Calculated properties

ordered WS$_{0.75}$Se$_{1.25}$ (#156) by PBE+D3(BJ) -> theoretical smallest direct gap 1.062 eV
C15 CaNi2 (Fd-3m) by DFT-LDA -> V/N 14.1 Å3/atom
PdCuIr$_4$ (#123) by GGA-PBEsol -> density of states within about 0.2 eV of the Fermi energy 1.418 states/eV per atom
HfTiSO (#156) by DFT-LDA -> V/N 12.7 Å3/atom
Sc$_2$Ti$_2$Se$_7$ (#12) by MACE-MPA-0 (machine-learned potential) -> Hill shear modulus 14.63 GPa, VRH Young's modulus 37.86 GPa, Voigt-Reuss-Hill Poisson ratio ν$_{VRH}$ 0.294, v$_L$ (polycrystal) 3.570 km s⁻¹, polycrystalline shear wave velocity 1.928 km s⁻¹, elastic-constant Debye temperature T$_D$ 210.2 K
Pb$_2$ZrNbO$_6$ (#123), at 8 GPa by GGA-PBEsol -> V/N 13.2 Å3/atom
WHfSi2O8 (Imm2), +2% biaxial strain in the (001) plane by r2SCAN meta-GGA (remark: doubtful) -> strain energy per atom 10.38 meV atom⁻¹
RbGeBr$_3$ (#221), at 2 GPa by DFT-LDA -> theoretical band-gap energy 0.00 eV; vs observed: RbGeBr3 (perovskite) at ambient pressure: band gap 2.74 eV
ordered W$_{0.25}$Mo$_{0.75}$Te$_2$ (#25), -1% uniaxial strain along [100] by rev-vdW-DF2 -> strain energy per atom 1.010 meV atom⁻¹, uniaxial stress σ (positive in tension) -1.248 GPa
Sb$_2$AsPO$_{10}$ (#5), -0.75% uniaxial strain along [001] by GGA-PBE -> maximum distance from P to its first-shell neighbors 1.560 Å, average strain perpendicular to the loading direction 0.056 %
GaBP$_2$ (#115) by revPBE -> lowest Γ-point phonon frequency excluding acoustic modes (imaginary reported as negative) 164.9 cm⁻¹
La2PdCuSb4 (P-4m2) by PET-MAD-S 1.6 (machine-learned potential) -> formation energy -0.90 eV atom⁻¹